First-principles data

amorphous InGaZnO4 of low density (4.75 g/cm³), Zn atom (bonded to 4 O; 2.85 Å from the defect) at interstitial H (charge -1; as H on metal; nearest metals In at 1.7 Å, Zn at 2.8 Å, Ga at 3.6 Å and Ga at 3.8 Å) by HSE06 on r²SCAN geometries (remark: such values missed their lab check; a learned potential made the glass; usually not the lowest form at this charge; the sign means little, as η is near 1) -> electric quadrupole interaction constant C_Q(⁶⁷Zn) 11.7 MHz
amorphous phase of In-Ga-Zn-O with 1:1:4 cation stoichiometry, Zn atom (bonded to 5 O at 1.96 to 2.12 Å), undefected host, quenched structure no. 1 by r²SCAN with semicore states (remark: such values missed their lab check; a learned potential made the glass) -> electric quadrupole interaction constant C_Q(⁶⁷Zn) -20.7 MHz
amorphous phase of In-Ga-Zn-O with 1:1:2 cation stoichiometry, Zn atom (neighbours O at 1.93, 1.94, 1.97 and 2.07 Å; nearest metal Zn at 2.87 Å; 2.25 Å from the defect) at interstitial H (charge +1; as a hydroxyl; nearest metals Zn at 2.2 Å, Zn at 2.5 Å, Zn at 2.5 Å, In at 2.7 Å and Zn at 3.1 Å) by r2SCAN meta-GGA (remark: such values missed their lab check; a learned potential made the glass) -> electric quadrupole interaction constant C_Q(⁶⁷Zn) 14.7 MHz, electric-field-gradient (EFG) asymmetry η 0.64